Simulation summary

## interstitial Si near the interface of SiO2 on Si3N4, 6.6 Å into the amorphous Si3N4 from interface 2, bonded to 4 N at charge +4, bonded to 1 H + 2 N + 1 Si at charge -2
HSE06 results
remark: one site in one model; the glass itself may hold the carrier; includes a wider rearrangement of the stack; its rebonding leaves an atom further out short of a bond; the defect moves or rebonds away from this site; not converged with the cell's size; this method missed its lab check
transition level above valence band of amorphous Si3N4 (+4/+2): 0.88 eV
transition level below conduction band of amorphous Si3N4 (+4/+2): 3.56 eV
transition level above valence band of amorphous SiO2 (+4/+2): 3.23 eV
transition level below conduction band of amorphous SiO2 (+4/+2): 4.25 eV